Task: estimate the r2SCAN result for Co1 Ir9 Ru2 in P4/mmm (-2.4% (001) biaxial strain).
Answer: density of states within about 0.4 eV of the Fermi energy 0.865 states/eV per atom and near-EF spin polarization -4.41 %

Task: estimate the HSE06 result for Al2 La8 S3 Sb2 Se1 in C2/m.
Answer: density of states within about 0.4 eV of the Fermi energy 0.380 states/eV per atom

Q: What does PBEsol give for N7 Nb2 Ti3 V2 in R3m (+2.25% (0001) biaxial strain)?
A: The density of states within about 0.4 eV of the Fermi energy is 0.599 states/eV per atom and the mean in-plane stress (negative in compression) is 10.32 GPa.

Task: estimate the optB88-vdW result for Al6 Pt5 in Immm.
Answer: density of states within about 0.4 eV of the Fermi energy 0.310 states/eV per atom